DFT results

PBEsol run on hafnium titanium niobium nitride Hf₃TiNbN₅ (space group R3m), Va_Nb× center, 40-atom cell, chemical potentials of the pure elements (remark: doubtful) finished: energy of formation = 1.46 eV